Simulation summary

formula & symmetry & system & theory & remark & result \\
\hline
elementary step CH3CNCH3* → CH3NCCH2* + H* on the Al/Cu-terminated η2-CuAl(001) surface, with cell axes ordered b < c < a & - & - & optB88-vdW//rev-vdW-DF2 & the same calculation in rev-vdW-DF2 missed its lab check & activation barrier relative to the adsorbed reactant 1.08 eV \\
reaction SiHCl3* → SiHCl2* + Cl* on Si-terminated MnP-type RhSi(011) (axes b < a < c) precovered with 3.8 CH2CHCH2 per nm² & - & supercell area of 1.58 nm² & harmonic transition-state theory on rev-vdW-DF2 & this method missed its lab check on clean surfaces' barriers; the layer has a lower arrangement that the search missed; the layer rearranges into a higher form than its reference, and a lower one may exist; the saddle is mainly another motion than the bond's breaking; may be too fast, as any rise to the separated fragments isn't counted; further bonds break past the saddle & lg(k_fwd/s⁻¹) at 200 °C 5.7; lg(k_fwd/s⁻¹) at 300 °C 6.8; lg(k_fwd/s⁻¹) at 400 °C 7.5 \\
an intermediate of the gas-phase insertion RhCl3 + GeH2 → Rh(GeH2Cl)Cl2 & - & singlet, with both the old and the new bonds & ωB97X-D3(BJ) & a ground state's spin is unsure & entropy with respect to the infinitely separated reactants (298 K, 1 bar) -157.2 J/(mol K) \\
gas-phase oxidative addition MoHCp(CO)2 + H2 → MoH3Cp(CO)2 & - & - & transition-state theory with Eckart tunneling on ωB97M-V//ωB97X-D3(BJ) & this method missed its lab check on rates; in ωB97M-V at 300 °C it's limited by collisions, so only an upper bound; overstated, as the saddle lies below the reactants; may be far slower at low pressure & log10 P_rxn (per collision, T = 100 °C, high-pressure limit) 0.0; log10 P_rxn (per collision, T = 200 °C, high-pressure limit) 0.0; log10 P_rxn (per collision, T = 300 °C, high-pressure limit) 0.0; log10 P_rxn (per collision, T = 400 °C, high-pressure limit) 0.0 \\
Al2O3 on cation-terminated In0.5Ga0.5As(001) & - & O vacancy (charge +2; 1.7 Å into the amorphous Al2O3 from the interface; nearest its centre are O at 1.7 Å, Al at 1.8 Å and Al at 2.0 Å) in a stack & PBEsol on HSE06 geometries & atoms' shifts narrowly missed their lab check; one small model of the interface; the alloy is an ordered stand-in & initial-state O 1s core-level shift (CLS) in binding energy due to the defect for a single atom at 3.4 Å from its centre (lower in value of 2 inequivalent sites there) 0.47 eV; defect-induced O 1s XPS binding energy shift in the initial-state approximation for the one atom of the higher-valued of 2 types located 3.4 Å from the center of the defect 0.64 eV; defect-induced initial-state Al 2p core-level shift for one atom 3.6 Å from the defect center 0.72 eV; defect-induced initial-state O 1s core-level shift for one atom 3.6 Å from the defect center 1.26 eV; defect-induced initial-state O 1s core-level shift for one atom 3.7 Å from the defect center 1.09 eV \\
gaseous YCl3(SMe2) & - & name: trichloro(dimethyl sulfide)yttrium & binary-encounter-Bethe (BEB) theory on G0W0 levels//ωB97X-D3(BJ) & not checked against measurements & total electron-impact ionization cross section at 12 eV 0.591 Å²; total electron-impact ionization cross section at 15 eV 4.13 Å²; total electron-impact ionization cross section at 20 eV 9.98 Å²; total electron-impact ionization cross section at 30 eV 17.7 Å²; total electron-impact ionization cross section at 50 eV 23.6 Å²; total electron-impact ionization cross section at 70 eV 24.5 Å² \\
zincite (ZnO) & - & nearest-neighbor S_O–V_Zn pair, charge +1, spin 1/2, about C1 symmetry, nucleus: O with 3 Zn at 1.94 to 1.96 Å, 2.44 Å from the atom with the most spin & DFT-HSE06 & - & isotropic ¹⁷O hyperfine constant A_iso -106 MHz; anisotropic ¹⁷O hyperfine coupling constant b (A∥ = a + 2b) -45.5 MHz; ¹⁷O NQCC -3.08 MHz; η 0.21; ∫(ρ↑ − ρ↓) dV over the atom's Voronoi cell 0.282 electrons; site-projected net spin of s character (PAW sphere) 0.014 electrons \\
gaseous SCl3 & - & name: sulfur trichloride & G0W0@ωB97X-D3(BJ)//ωB97X-D3(BJ) & not checked against measurements & BE of occupied level 1 (levels counted from the highest, degeneracies grouped) 9.6 eV; BE of occupied level 2 (levels counted from the highest, degeneracies grouped) 10.9 eV; BE of occupied level 3 (levels counted from the highest, degeneracies grouped) 11.2 eV; BE of occupied level 4 (levels counted from the highest, degeneracies grouped) 11.7 eV; BE of occupied level 5 (levels counted from the highest, degeneracies grouped) 12.0 eV; BE of occupied level 6 (levels counted from the highest, degeneracies grouped) 12.3 eV \\
zincblende CdTe & F-43m & Mo_Cd defect & DD-RSH-CAM & - & emission bandwidth at room temperature for hole capture by a center of charge 0 0.29 eV \\
C-type Y2O3 & - & nearest-neighbor Ca_Y–Ge_Y pair, charge +2, spin 1, on the Y site with 6 O at a mean 2.28 Å and the Y site with 6 O at a mean 2.28 Å, about C1 symmetry, nucleus: O with 4 Y at 2.21 to 2.37 Å, 6.49 Å from the atom with the most spin & PBEsol on HSE06 geometries & - & isotropic ¹⁷O hyperfine constant A_iso -5.96 MHz; anisotropic ¹⁷O hyperfine coupling constant b (A∥ = a + 2b) -11.3 MHz; ¹⁷O NQCC -2.27 MHz; ∫(ρ↑ − ρ↓) dV over the atom's Voronoi cell 0.148 electrons \\
cubic InP & F-43m & substitutional O on the P site at the P core of the undissociated 60° dislocation, Burgers vector 1/2⟨110⟩, line along ⟨110⟩, glide plane (111), core structure: glide set, with a 5/7 ring and a single period, one defect per 16.7 Å of line & DFT-r2SCAN & this method missed its lab check in Si; includes the potential of a charged line, which depends on the cell & dislocation binding energy of the defect with charge +1, positive if attractive 1.71 eV \\
a-GaZnO (Ga:Zn = 1:5) & - & O atom (neighbours Ga at 1.85 Å (which has 4 O), Zn at 1.98 Å (4 O), Zn at 1.98 Å (4 O), Zn at 2.33 Å (5 O)), quenched structure 7, no defects, broadening of 1 eV, energy axis shifted so the ZnO peak matches experiment & r2SCAN with half a core hole & such values missed their lab check; a learned potential made the glass & photon energy at which the O K-edge absorption cross section first reaches 0.25 Mb 532.21 eV; spectral centroid Ec of the oxygen K-edge absorption in the range 528 to 548 eV 538.85 eV; O K-edge XAS peak position (1st of 2 peaks) 536.1 eV; O K-edge absorption peak energy (2nd of 2 peaks) 544.3 eV \\
pristine AlN (10-10) facet & - & W atom (in C10H24N3W; bonded to 3 N, and to 3 N and Al of the surface) of reacted W(NtBu)2(NMe2)2 (split into C10H24N3W (on Al and N) and C2H6N (on Al)), adsorbed at a surface density of 0.59 × 10¹⁴ per cm² & HSE06 ΔSCF on r2SCAN+rVV10 geometries & not checked against measurements; other products may be lower; less sure, as electrons probably drifted into a level that the hole pulls down; less sure for a transition metal in a compound & core-level W 4f7/2 binding-energy shift (relative to W bonded to 4 N in gaseous W(NtBu)2(NMe2)2) 0.84 eV \\
GeO2 in the amorphous state & - & reaction Ge-O + HBr → Ge-Br + H-O of one molecule with one Ge-O bond, single 1.74 Å bond picked for low TS energy, attacked Ge 4-fold coordinated by O, leaving O 2-fold coordinated by Ge, bond angle at that O 131° & rev-vdW-DF2 on r2SCAN+rVV10 geometries & barely checked against measurements; a learned potential made the glass; probably about 0.2 eV too low, to judge by coupled cluster on molecules; the attacked bond doesn't fully break; a higher saddle may lie on the way & transition state energy ETS (referenced to the free gas and pristine glass) -0.03 eV; reaction barrier measured from the molecule's most stable state beside the bond 0.15 eV \\
α-GeTe & R3m & interstitial Zn, in the growth that favours it most, with chemical potentials relative to the elements of -0.98 eV for Zn & r2SCAN+rVV10 with HSE06 band edges & a lower state may be missing; not checked against measurements & E_form (EF at midgap) 2.41 eV \\
molybdenum interstitial in amorphous Sc2O3 & - & total charge +2, EF halfway between the band edges, sample mean over cells with the metal at each cell's lowest-energy site & PBEsol on r2SCAN geometries & not checked against measurements; a learned potential made the glass; charge or spin leaves the guest in some cells; this method may prefer other sites & formation energy in the Mo-rich limit (bulk Mo reference) 1.26 eV; E_sol vs. isolated Mo atom -5.86 eV \\
cubic BAs & - & Cr_i defect, electrically neutral & r2SCAN + T-matrix & not checked against measurements & lowest phonon scattering resonance frequency (sharp or broad) from phase-shift analysis 4.0 THz \\
OH-terminated amorphous SiO2 (4.1 OH nm⁻²) & - & band of the rock of CH2 bonded to C and N (mixed with the rock of CH3 bonded to C; 2 modes per cell) at the reacting site after the step O-H* + O-Hf(NEtMe)3* → (O)2Hf(NEtMe)2* + HNEtMe (earlier: Hf(NEtMe)4 binds at O-H and loses NEtMe as HNEtMe), 1.5 nm² surface cell & DFT-PBEsol & not checked against measurements; one small patch, and a learned potential made the glass; the product may have lower forms & absolute IR intensity A per cell (E-field perpendicular to the surface) 0.7 km/mol \\
reaction HfCpCl2* → HfCpCl* + Cl* on Hf/N-terminated HfN(100) & - & - & harmonic transition-state theory on r2SCAN+rVV10//rev-vdW-DF2 & the same calculation in rev-vdW-DF2 missed its lab check on barriers & lg(k_fwd/s⁻¹) at 200 °C 7.6; lg(k_fwd/s⁻¹) at 300 °C 8.4; lg(k_fwd/s⁻¹) at 400 °C 9.0; log10(k_rev/s⁻¹) at 300 °C, per site at unit coverages 7.4 \\
interstitial H near the interface of HfO2 on GaN(0001) & - & 2.4 Å into the GaN from interface 2, the N face, (000-1), of GaN against HfO2, bonded to 1 N at charge +1, bonded to 3 Ga at charge -1 & HISS & one site in one model; one charge is only metastable; its depth differs with its charge; the same calculation in HSE06 missed its lab check & energy of the +1/0 transition level relative to the valence-band edge of GaN 6.15 eV \\
monoclinic HfO2 & - & nearest-neighbor Si_Hf–Cu_i pair, charge +3, atom: Si with 5 O at 1.65 to 1.86 Å and 1 Cu at 2.55 Å, part of the defect & DFT-r2SCAN & - & net Bader charge on Si in the ground state 3.19 e \\
initially bare α-Al2O3(0001), after replacing 7.3 O per nm² by S & - & 1.37 nm² cell & HSE06//r2SCAN+rVV10 & a rebuilt layer, which a real surface needn't reach & E_VBM − E_vac for the upper half of the slab -6.96 eV; conduction band edge of the slab's upper half on the absolute (vacuum) scale -2.90 eV \\
wurtzite AlN(0001) capacitor with shorted RhAl(110) electrodes & - & 8 cation planes thick, CsCl-type RhAl strained to fit the film, abrupt single-domain model, polarized from bottom to top, with one N moved from the film's outermost layer into the electrode at the top interface, one per 83 Å², neutral cell & LDA on r2SCAN+rVV10 geometries & not checked against measurements; the electrode is strained by up to 6.4% & E(N moved into electrode) − E(N on its original site) 3.91 eV \\
H interstitial in an amorphous Sn-Zn mixed oxide (Sn:Zn = 1:2 by moles of metal) & - & 154-atom cell, configuration 3, Fermi energy at the conduction band edge, ½H2 reference & HISS & a learned potential made the glass; the activation energy is too high, to judge by measurements on In-Ga-Zn oxides & formation energy of the most stable site plus percolation barrier for migration, charge +1 0.69 eV \\
Zr_Co defect 0.9 Å beneath the Co/Si-terminated (100) surface of CoSi & - & zirconium relaxes away from the ideal site & rev-vdW-DF2 & run without spin, though it may be magnetic; a host atom moved far off its site & vertical position of Zr above the clean surface's outermost atoms -0.37 Å; displacement Δr of Zr from its nominal lattice site 0.82 Å; Zr–Si NN distance 2.63 Å; Zr–Co NN distance 2.64 Å; q_Bader(Zr) 1.42 e; greatest distance moved by a host atom 1.20 Å \\
ZB InAs & - & Mo_In defect, 1 × 10^20 defects per cm^3, each with charge +1 and 2 unpaired electrons, no phonon scattering by free carriers & HSE06 (partly with r2SCAN force constants) + T-matrix and Boltzmann transport & the same calculation in r2SCAN missed its lab check on dopants that give free carriers; the defect's scattering is probably a little low; leaves out scattering by the defect's spin or reorientation & lattice thermal conductivity κL at room temperature including only the force-constant perturbation of the defect 21.1 W m-1 K-1 \\
amorphous Ga-Zn oxide (Ga:Zn = 5:1) & - & O atom (bonded to 2 Ga and 1 Zn; 3.14 Å from the defect) at interstitial H (charge +1; as a hydroxyl; nearest metals Ga at 2.5 Å, Ga at 2.6 Å, Ga at 2.6 Å, Ga at 2.7 Å and Ga at 3.3 Å) & DFT-r2SCAN & not checked against measurements; a learned potential made the glass; includes a lasting rearrangement of the glass; without the cell's charged background, about 0.2 eV higher per unit of positive charge; with the core hole its sign may differ & initial-state oxygen 1s core-electron binding energy minus its mean value in the film without defects -0.85 eV; initial-state ΔBE(O 1s) vs. the same atom without the defect -0.77 eV \\
orthorhombic TiSi & Pnma & Ir in solid solution, Δμi ≤ 0 and vacancy E_f ≥ 0 as the only bounds on the rich limits, no limits from other compounds & optB86b-vdW on r2SCAN geometries & the same calculation in r2SCAN missed its lab check; this route is in doubt & equilibrium activation energy Q for diffusion via Si vacancies in the Ti-rich limit, measured from its lowest-energy site 3.63 eV; equilibrium Ea for Si-vacancy-assisted diffusion from the ground-state site, Si-rich 5.73 eV \\
gaseous HfF4(OMe2) & - & name: (dimethyl ether)tetrafluorohafnium & binary-encounter-Bethe (BEB) theory on G0W0 levels//ωB97X-D3(BJ) & not checked against measurements & total electron-impact ionization cross section at 15 eV 0.317 Å²; total electron-impact ionization cross section at 20 eV 3.02 Å²; total electron-impact ionization cross section at 30 eV 7.92 Å²; total electron-impact ionization cross section at 50 eV 12.9 Å²; total electron-impact ionization cross section at 70 eV 14.9 Å²; total electron-impact ionization cross section at 100 eV 15.6 Å² \\
F diffusion along the Σ13 (431)[-111] symmetric tilt grain boundary in bcc Mo & - & - & RPBE & the same calculation in r2SCAN missed its lab check & segregation energy relative to the most stable site in bulk Mo (negative = favourable) -2.11 eV \\
cubic ScAl & Pm-3m & Y diffusing by the vacancy mechanism, from substitutional Y on the Al sublattice plus an Al vacancy, the most stable pair having Y on an Sc site & optB86b-vdW on r2SCAN geometries & not checked against measurements; the whole cell distorts, so it may depend on the cell's size; an upper bound; activation energies built on it missed their lab check & activation energy for migration in three dimensions 2.91 eV; energy of the highest solute–vacancy exchange transition state above the lowest-energy solute–vacancy pair 1.78 eV \\
reaction Co(acac)2(g) + 4 Zn(C2H5)2(g) → Co(s) + 4 Zn(g) + 2 CH3CCH(g) + 8 C2H4(g) + 4 CO(g) + 7 H2(g) & - & acac: acetylacetonate & RPBE//rev-vdW-DF2 & this method missed its lab check, putting depositions too far uphill & reaction energy without zero-point or thermal corrections 14.99 eV; reaction free energy at 200 °C with each gas at 1 bar -0.16 eV; reaction free energy at 300 °C with each gas at 1 bar -2.86 eV; reaction free energy at 400 °C with each gas at 1 bar -5.54 eV \\